First-principles data

According to PBEsol, Ta2ZrC (Cmmm, no. 65) has an E_f of -0.45 eV per atom.
According to LDA, TaAg8 (I4/mmm) has an E_f of 0.22 eV per atom.
At the WC level, Ga2Al2N2PAs (Amm2, no. 38) (Amm2 site ordering, fraction of unlike pairs = 50%) (remark: doubtful: it includes the strain energy of another functional's geometry) shows an E_f of -0.41 eV per atom.
At the r2SCAN+D3(BJ) level, Ru4Zr2TaGe2Si2 (Immm, no. 71) shows an E_f of -0.67 eV per atom.
According to PBEsol, UPdAs2 (P4/nmm) has an E_f of -0.63 eV per atom.
According to r2SCAN+SOC, Sn2Hf3 (P4/mbm, no. 127) has an E_f of -0.36 eV per atom.
According to rVV10, HgSn2S3 (I4/mmm, no. 139) has an E_f of -0.43 eV per atom.
At the r2SCAN level, CaLiBN2 (I-4m2, no. 119) shows an E_f of -1.11 eV per atom.